Q: What does HSE06 hybrid DFT give for a (100)-oriented surface of Ba3LaO4 in I4/mmm, tetragonal (8.0-Å-thick slab)?
A: The density of electronic states g(E) within roughly 0.2 eV on either side of the Fermi level is 0.355 states/eV per atom.

Q: What does r²SCAN+SOC give for a (100)-oriented surface of Ti2Ag3 in P4/nmm, tetragonal (5.0-Å-thick slab) (remark: doubtful)?
A: The work function is 3.7 eV.